{"formula": "α-Sn", "sg": "Fd-3m", "case": "Rh at a substitutional site, 1-in-32 replacement", "xc": "r²SCAN", "density of states within about 0.4 eV of the Fermi level [states/eV per atom]": 0.218}
{"formula": "BiInAuAgSn", "sg": "P3m1", "xc": "r²SCAN+D3(BJ)-ATM", "computed band gap [eV]": 0.00}
{"formula": "Pd3Cu3Sn2", "sg": "Pmm2", "case": "neutral Cu-on-Pd antisite (site 2 of 2), 32-atom cell, from the pure elements", "xc": "r²SCAN", "formation energy [eV]": 0.67}
{"formula": "Ni3V2(100) slab", "sg": "Cmcm", "case": "12.6 Å thick film", "xc": "PBEsol+DMFT", "largest lasting moment of a d shell in the paramagnet [μB]": 1.006, "largest instantaneous moment of a d shell [μB]": 2.142, "mass enhancement of the quasiparticles": 1.865}